Computed values

With WC, we obtain for the (100) facet of tetragonal RbK2PtO4 in I-4m2 (9.5 Å thick layer) a DOS within ~0.2 eV of EF of 1.548 states/eV per atom.
Calculations on a (001) film of Ti2Nb (about 13 Å thick, with Hf for the outermost Ti) with PBEsol+SOC yield a DOS within ~0.2 eV of EF of 1.565 states/eV per atom.